Task: estimate the r2SCAN+rVV10 on rev-vdW-DF2 geometries result for an ordered monolayer of the alkyne C10H18 (R-C≡CH → RCC* + ½ H2, R = octyl) on Co(0001) (clean surface) (5.44 molecules per nm², 2 per cell) (remark: not checked against measurements; uncertain by about 0.2 μB).
Answer: m_spin(coated FM slab) − m_spin(uncoated FM slab) -0.5 μB per molecule